Computed values

formula; functional; remark; nearest-neighbour O_ads–Nb_surf distance [Å]; nearest-neighbour Si_ads–Nb_surf distance [Å]; shortest bond from adsorbate Si to surface Si [Å]; d(C–H) in the adsorbate [Å]; d(C–O) in the adsorbate [Å]; d(O–Si) in the adsorbate [Å]
SiIOCH3 adsorbed on Si-terminated NbSi2(10-12); rev-vdW-DF2; "the surface itself rearranges; some starts fell apart, so it may be short-lived"; 2.37; 2.57; 2.77; 1.10; 1.44; 1.74